First-principles data

BaThS6 (Pm-3) by DFT-HSE06 -> magnetization M 0.00 μB per atom